We ran r2SCAN on an O atom (bonded to 3 In and 1 Ga; 3.30 Å from the defect) at interstitial H (charge -1; as a hydroxyl; nearest metals Zn at 2.2 Å, Ga at 2.4 Å, Ga at 2.6 Å, In at 2.7 Å and Ga at 3.1 Å) in amorphous InGaZnO4 (remark: not checked against measurements; a learned potential made the glass; the structure isn't a minimum in HSE06; metals trap two of the electrons, and in HSE06 such forms are almost never as stable as charge +1; includes a lasting rearrangement of the glass; without the cell's charged background, about 0.2 eV higher per unit of positive charge; with the core hole its sign may differ) and found that its initial-state O 1s core-level shift (CLS) from the mean O binding energy in the defect-free film is 0.12 eV and its change in the atom's initial-state O 1s binding energy on introducing the defect is -0.21 eV.